Calculations on orthorhombic Cu3S3TlZn in Pmm2 with HSE06 hybrid DFT yield a theoretical VBM–CBM gap of 1.63 eV. Calculations on monoclinic Fe2NiO6Si in P21/c with HSE06 hybrid DFT yield a theoretical VBM–CBM gap of 3.59 eV.